* SnO2 (P42/mnm) doped on the Sn site at an atomic ratio V/(V+Sn) of 4.17% (1.1×10²¹ cm⁻³), periodic array of neutral dopants, at the undoped r2SCAN lattice, no spin-orbit coupling: r²SCAN (remark: not checked against measurements) calculated ε̄_d(maj) − EV of the in-gap V d level, majority spin 0.86 eV, calculated bottom edge of the V d level (majority spin) in the gap relative to the VBM 0.85 eV, calculated top of the majority-spin V d level in the gap above the valence band edge 0.86 eV, percent occupancy of the majority-spin V d level in the forbidden gap 100 %, vanadium share of the majority-spin V d band in the band gap 82 %